{"compound": "HfO2", "space_group": "Pca21", "system": "N on O's site next to Ta on Hf's site, charge +1, spin 1/2, on the O site with 3 Hf at a mean 2.10 Å, about C1 symmetry, nucleus: O with 1 Ta at 2.14 Å and 3 Hf at 2.16 to 2.28 Å, 2.63 Å from the atom with the most spin", "method": "DD-PBE0 on HSE06 geometries", "remark": "the electron may be partly the host's own", "isotropic ¹⁷O HFCC [MHz]": -17.4, "A_dip(¹⁷O) (A∥ = A_iso + 2A_dip) [MHz]": -7.41, "¹⁷O quadrupole coupling constant [MHz]": -2.60, "Voronoi atomic spin population ρ [electrons]": 0.043}
{"compound": "alpha-aluminium oxide", "system": "C atom occupying an Al lattice site next to a Zn atom occupying an Al lattice site (C_Al–Zn_Al), charge +2, spin 1, about C1 symmetry, nucleus: O with 3 Al at 1.86 to 2.06 Å, 2.73 Å from the atom with the most spin", "method": "PBEsol on HSE06 geometries", "isotropic ¹⁷O HFCC [MHz]": -11.7, "A_dip(¹⁷O) (A∥ = A_iso + 2A_dip) [MHz]": -42.6, "¹⁷O quadrupole coupling constant [MHz]": -7.83, "Voronoi atomic spin population ρ [electrons]": 0.556}
{"compound": "monoclinic zirconium oxide", "space_group": "No. 14", "system": "Si atom occupying a Zr lattice site next to a H interstitial (Si_Zr–H_i), charge 0, spin 1/2, about C1 symmetry, nucleus: O with 1 Si at 1.63 Å and 2 Zr at 2.13 to 2.24 Å, 1.63 Å from the atom with the most spin", "method": "r2SCAN on HSE06 geometries", "remark": "this charge is never the stable one; in a test radical the isotropic part was over 25% off the all-electron value", "isotropic ¹⁷O HFCC [MHz]": -46.9, "A_dip(¹⁷O) (A∥ = A_iso + 2A_dip) [MHz]": -8.67}